Computed values

CuP₄Se₃Cl [No. 14] by r2SCAN+rVV10 -> Cl quadrupolar coupling constant C_Q (absolute value) 19.4 MHz, highest NQR transition frequency for Cl 10.7 MHz
UBr₂Cl [No. 63] by r2SCAN+rVV10 -> EFG tensor eigenvalue V_zz for Br -6.68 ×10²¹ V/m², Br-site field-gradient asymmetry parameter 0.82, Br quadrupolar coupling constant C_Q (absolute value) 49.8 MHz, highest NQR transition frequency for Br 27.5 MHz, EFG tensor eigenvalue V_zz for Cl -5.32 ×10²¹ V/m², Cl-site field-gradient asymmetry parameter 0.02
ZrCu2Zn9 [I41/amd] by r2SCAN -> zirconium 4d density of states at the Fermi energy per eV per zirconium atom 0.90, copper 3d density of states at the Fermi energy per eV per copper atom 0.039, zinc 3d density of states at the Fermi energy per eV per zinc atom 0.005
V5Mn4Ru [P4/mmm] by r2SCAN -> average QTAIM atomic volume of V 11.1 Å3, average QTAIM atomic volume of Mn 14.7 Å3, average QTAIM atomic volume of Ru 18.4 Å3